Task: estimate the r2SCAN result for monoclinic Y3Zn3Al (C2/m).
Answer: volume 22.3 Å³ per atom

Q: What does r2SCAN give for rhombohedral CaNbO3 (R-3c)?
A: The volume is 12.4 Å³ per atom.

Q: What does r²SCAN+U give for triclinic Mn5Ti(PO4)6 (P1)?
A: The volume is 12.2 Å³ per atom.

Q: What does r²SCAN+rVV10 give for tetragonal Fr2PdH4 (P4_2/mnm)?
A: The volume is 24.8 Å³ per atom.

Task: estimate the r²SCAN+rVV10 result for orthorhombic MgGaBi (Pnma).
Answer: volume 25.4 Å³ per atom

Q: What does r2SCAN give for hexagonal Zr3Rh2PdAl3 (P-62m)?
A: The volume is 17.3 Å³ per atom.

Q: What does r2SCAN give for V4C2As (Pnma)?
A: The volume is 11.2 Å³ per atom.

Task: estimate the r2SCAN result for Cu13MoSi3S16 (P-43n).
Answer: volume 17.4 Å³ per atom

Q: What does r²SCAN+rVV10 give for rhombohedral ordered YSb0.5As0.5 (R-3m)?
A: The volume is 26.9 Å³ per atom.

Q: What does r2SCAN give for monoclinic Ca3Rh2Si4 (C2/m)?
A: The volume is 19.6 Å³ per atom.

Q: What does r²SCAN+U give for orthorhombic Ag2GaCrF8 (Cmmm)?
A: The volume is 14.1 Å³ per atom.

Task: estimate the r2SCAN result for Sc2BiAs (P63/mmc).
Answer: volume 23.8 Å³ per atom

Q: What does r²SCAN+rVV10 give for monoclinic Ba2Sr3CaS6 (C2/m)?
A: The volume is 28.3 Å³ per atom.

Q: What does r²SCAN+rVV10 give for TaSiSe (P4/nmm)?
A: The volume is 18.4 Å³ per atom.

Q: What does r²SCAN+rVV10 give for monoclinic Tl2ZrBr4Cl2 (C2/m)?
A: The volume is 30.1 Å³ per atom.

Q: What does r²SCAN+rVV10 give for tetragonal Ra2Ca2Bi2O (I4/mmm)?
A: The volume is 32.6 Å³ per atom.

Task: estimate the r2SCAN result for tetragonal ScAg2In4 (P4/mmm).
Answer: volume 22.1 Å³ per atom

Task: estimate the r²SCAN+U+rVV10 result for RbCo2RhCl8 (R-3).
Answer: volume 23.8 Å³ per atom

Q: What does r2SCAN give for tetragonal CaAg2NpS4 (I-4m2)?
A: The volume is 22.0 Å³ per atom.

Q: What does r²SCAN+rVV10 give for Rb3Pa3US8 (R-3m)?
A: The volume is 29.1 Å³ per atom.

Task: estimate the r²SCAN+rVV10 result for Ag2InTe3 (Cc).
Answer: volume 32.3 Å³ per atom

Task: estimate the r2SCAN result for Ba2DyAg5S6 (C2/m).
Answer: volume 23.2 Å³ per atom

Q: What does r2SCAN give for orthorhombic BaSrCuGe2Si (Fmmm)?
A: The volume is 24.9 Å³ per atom.

Q: What does r2SCAN give for monoclinic LiCa2IrO6 (P2_1/c)?
A: The volume is 11.4 Å³ per atom.

Task: estimate the r²SCAN+U+rVV10 result for monoclinic TlCaVBr6 (C2/c).
Answer: volume 32.9 Å³ per atom

Task: estimate the r2SCAN result for SrNiCuGa (R3m).
Answer: volume 20.0 Å³ per atom

Q: What does r2SCAN give for RaCeN2 (P63/mmc)?
A: The volume is 19.3 Å³ per atom.

Q: What does r2SCAN give for orthorhombic LaNi2Ga2 (Fddd)?
A: The volume is 17.7 Å³ per atom.

Q: What does r2SCAN give for Ba2Pd7ZnP3 (I-4m2)?
A: The volume is 18.6 Å³ per atom.

Q: What does r2SCAN give for rhombohedral Sc4C2F (R-3m)?
A: The volume is 15.0 Å³ per atom.

Q: What does r2SCAN give for CsRbSeO3 (P-3m1)?
A: The volume is 22.7 Å³ per atom.

Task: estimate the r2SCAN result for Lu2Ni12P7 (P-6).
Answer: volume 12.0 Å³ per atom